Pd-Au-Zn compound PdAu2Zn5 (I4/mmm, No. 139), at 8 GPa | PBEsol | mean density of states in a window of roughly ±0.2 eV centred on EF 0.209 states/eV per atom
pyrite-type GeN2 (Pa-3, No. 205), under biaxial strain of +0.5% in the (001) plane | r2SCAN | direction-averaged hole mass mh (harmonic mean) 0.491 mₑ | energy relative to the unstrained structure 0.693 meV per atom | mean in-plane stress σ∥ (positive = tensile) 3.030 GPa
PbCd4S5 (lead cadmium sulfide) (Imm2, No. 44) | HSE06 | theoretical minimum vertical band gap 2.596 eV
In4C3 (indium carbide) (R-3m, No. 166) | r2SCAN | theoretical density 6.910 g/cm³ | average nearest-neighbor distance ⟨dNN⟩ 2.235 Å | unit cell dimension a 3.749 Å | c 29.34 Å | mean distance d_avg of the 4 nearest atoms from the In site 2.356 Å
rocksalt magnesium oxide | r2SCAN | incompressibility 174 GPa; vs experimental value: bulk modulus = 163 GPa (periclase)
Li2PbI4 (Imma) | r2SCAN | θD from the mean sound velocity 137.4 K
Sc2PdZn (Fm-3m) | PBEsol | incompressibility 103 GPa
BeCd4Te5 (beryllium cadmium telluride) (I-4, No. 82) | PBEsol | incompressibility 45 GPa